formula & case & theory & remark & Ir vacancy formation energy [eV] & Ir self-interstitial formation energy [eV] \\
\hline
Ir self-diffusion along the coincidence interface of Ir(111) with Al-terminated α-Al2O3(0001) & coincidence-site match of 3:1 surface cells, θ = 30°, Al$_{2}$O$_{3}$ strain -1.1%, -1.1% & PBEsol & the same calculation in r2SCAN missed its lab check; an idealized interface; the cell's two interfaces act on each other across the thin layer & 1.20 & 3.15 \\
Ir self-diffusion along the coincidence interface of Ir(111) with Ti(0001) & 16:13 surface unit cells, twist angle 13.9°, in-plane strain in Ti of 2.7% and 2.7% & r2SCAN & this method missed its lab check; an idealized interface; metastable, as the host can rebuild around the defect; the interface's composition is only metastable; a lower structure of the clean boundary exists & 1.10 & -0.19 \\
Ir grain-boundary self-diffusion along the Σ9(114)[1$\bar{1}$0] symmetric tilt boundary of fcc Ir & - & r2SCAN & this method missed its lab check & 1.19 & 2.31 \\
Ir self-diffusion along the coincidence interface of Ir(111) with N-terminated WC-type TaN(0001) & matched at 16:13 surface cells, rotated by 13.9°, TaN strained by 2.7% and 2.7% & RPBE & the same calculation in r2SCAN missed its lab check; an idealized interface & 0.41 & 0.36 \\